{"compound": "Al", "space_group": "No. 225", "system": "Ge randomly substituted for Al, 25.0 per 100 lattice sites", "method": "GGA-PBEsol", "minimum interatomic distance r_min for Ge-Ge pairs [Å]": 2.80, "shortest Ge–Al distance [Å]": 2.74, "minimum interatomic distance r_min for Al-Al pairs [Å]": 2.76}